matlockite (PbFCl) (space group P4/nmm), (100) surface, 8.1 Å film; PBE; ionization energy 6.9 eV
Mg4 O8 Si1 Sn1 (space group F$\bar{4}$3m); rigid-ion Morse (force field); bulk modulus 149 GPa
Mg1 Na2 Pb1 (space group P6$_{3}$/mmc), neutral Pb vacancy defect, 32-atom supercell; PBE (remark: doubtful: the moment doesn't fit the electron count, so bands are partly filled on this k-mesh); calculated gap between filled and empty levels 0.000 eV
insoluble anhydrite (CaSO$_{4}$), In atom occupying a Ca lattice site, 1/8 substitution; r2SCAN; net spin moment of the cell 1 μB
TaNbO3 (space group Cm); PBEsol; density of states within about 0.4 eV of the Fermi level 0.230 states/eV per atom
Al1 In2 N3 (space group Cmc2$_{1}$), neutral Al self-interstitial, 36-atom supercell, referenced to the pure elements; SevenNet-l3i5 (machine-learned potential); formation energy 3.9 eV
Au4 Ti1 (space group I4/m), (110) slab, film 9.1 angstroms in thickness; r2SCAN; density of states within about 0.2 eV of the Fermi level 0.671 states/eV per atom
S6 V1 Y1 (space group Pm), sheet, layer count 1; rVV10 (remark: doubtful: it includes the strain energy of another functional's geometry); formation energy -0.9 eV/atom
RuIr2 (space group P-3m1), (0001) surface, 13.4 Å film; PBE; surface energy 2.0 J/m2
LaRu2P2 (space group I4/mmm); PBEsol; density of states within about 0.2 eV of the Fermi level 0.490 states/eV per atom
Ag1 In1 Te2 (space group I$\bar{4}$2d), (110) slab, film 4.5 angstroms in thickness; r2SCAN; electron affinity 3.7 eV
InScZnO4 (space group R3m), neutral Sc-on-Zn antisite, 28-atom cell, from the pure elements; PBEsol; formation energy -3.9 eV
Al3 In1 N4 (space group Pm), neutral N vacancy defect (site 3 of 4), 32-atom supercell; PBEsol; calculated widest gap near the Fermi level 2.342 eV; calculated gap between filled and empty levels 0.000 eV
La1 Rh1 Si3 (space group I4mm), (100) slab, film 6.4 angstroms in thickness; PBEsol; work function 4.0 eV
rock salt AgCl, (001) slab, film 13.6 angstroms in thickness; WC; calculated smallest direct gap 2.291 eV; vs expt.: bulk AgCl (Fm-3m): smallest direct gap = 5.15 eV (single crystal, direct transition at zone centre)
Ti2CO (space group R-3m); PBEsol; lattice constant a 3.006 Å; lattice constant c 15.01 Å; density 5.247 g/cm³; mean distance to the nearest neighbour 2.111 Å; shortest distance between two atoms 2.080 Å